GGA-PBEsol predicts that NaLi3Al4O8 [C2] has an electron band mass of 0.46 m0.
GGA-PBE gives a nanosheet of Na2ReI4Br2 a calculated energy gap of 0.96 eV.
GGA-PBE predicts that the (0001) surface plane of Mg3Au [P-3c1] (8.6 Å film) has an average nearest-neighbor distance ⟨dNN⟩ of 2.790 Å, a distance between the top and bottom atomic planes of the slab of 7.103 Å and a shortest nearest-neighbor distance of 2.776 Å.
GGA-PBEsol predicts that the (001) surface plane of gallium bismuthide (GaBi) [P4/nmm] (9.4 Å film) has a workfunction of 4.43 eV.
r²SCAN predicts that the V_Rh^× defect in Rh3Al [P6_3/mmc] (24-atom cell) has a density of states within about 0.4 eV of the Fermi energy of 0.903 states/eV per atom.
MACE-MPA-0 (machine-learned potential) predicts that PtCoOSe [R3m] (remark: doubtful: it relaxed to a cell whose proportions differ from the given one's by over 8%) has an average volume per atom of 14.9 A^3/atom.
GGA-PBEsol predicts that the (11-20) surface plane of Ga2AlNP2 [P3m1] (5.5 Å film) has an E_surf of 0.79 J/m^2.
PBE+SOC gives a (110) film of ScRu (about 9 Å thick, with Ti for the outermost Sc) a density of states within about 0.2 eV of the Fermi energy of 0.871 states/eV per atom.